Crystal; System; Method; Remark; Result
surface reaction Zn(C2H5)(ads) + MoO2Br2(ads) → Zn(C2H5)Br(ads) + MoO2Br(ads) on Mo(110); -; harmonic transition-state theory on RPBE//rev-vdW-DF2; "only an estimate, as no saddle converged; a reactant or product has no intact minimum"; "log10 of the forward rate constant in s⁻¹ (200 °C, per site at unit coverages) 0.6; log10 of the forward rate constant in s⁻¹ (300 °C, per site at unit coverages) 2.6; log10 of the forward rate constant in s⁻¹ (400 °C, per site at unit coverages) 3.9"
surface reaction IrF6(ads) + Al(ads) → IrF5(ads) + AlF(ads) on Ir(111); -; harmonic transition-state theory on RPBE//rev-vdW-DF2; the barrier may be too low, as DFT didn't follow the whole path; "log10 of the forward rate constant in s⁻¹ (200 °C, per site at unit coverages) 8.4; log10 of the forward rate constant in s⁻¹ (300 °C, per site at unit coverages) 9.1; log10 of the forward rate constant in s⁻¹ (400 °C, per site at unit coverages) 9.6; log10 of the backward rate constant in s⁻¹ (300 °C, per site at unit coverages) -16.3"
the reaction cyclo[CCHCH2CHCHCHCH2CH]* + O* → cyclo[CCCH2CHCHCHCH2CH]* + OH* on Rh(111); -; harmonic transition-state theory on rev-vdW-DF2; this method missed its lab check on barriers; "log10 of the forward rate constant in s⁻¹ (200 °C, per site at unit coverages) 0.6; log10 of the forward rate constant in s⁻¹ (300 °C, per site at unit coverages) 2.8; log10 of the forward rate constant in s⁻¹ (400 °C, per site at unit coverages) 4.4; log10 of the backward rate constant in s⁻¹ (300 °C, per site at unit coverages) 3.8"
reaction Ru(CH2CHCHCH)(PhEt)* → Ru(PhEt)* + CH2CHCHCH* on Ru(10-11); PhEt: ethylbenzene; harmonic transition-state theory on r2SCAN+rVV10//rev-vdW-DF2; "the same calculation in rev-vdW-DF2 missed its lab check on barriers; the saddle has no imaginary mode on a rigid slab; the barrier may be too low, as DFT didn't follow the whole path"; "log10 of the forward rate constant in s⁻¹ (200 °C) 10.3; log10 of the forward rate constant in s⁻¹ (300 °C) 10.8; log10 of the forward rate constant in s⁻¹ (400 °C) 11.1; log10 of the backward rate constant in s⁻¹ (300 °C, per site at unit coverages) 7.4"
bimolecular step Ti(CH3CH(CH2)CH3)F3_ads + H_ads → TiF3_ads + CH3CH(CH3)CH3_ads on the Al-terminated Al3Ti(110) slab; -; harmonic transition-state theory on r2SCAN+rVV10//rev-vdW-DF2; the same calculation in rev-vdW-DF2 missed its lab check on barriers; "log10 of the forward rate constant in s⁻¹ (200 °C, per site at unit coverages) 5.3; log10 of the forward rate constant in s⁻¹ (300 °C, per site at unit coverages) 6.7; log10 of the forward rate constant in s⁻¹ (400 °C, per site at unit coverages) 7.7"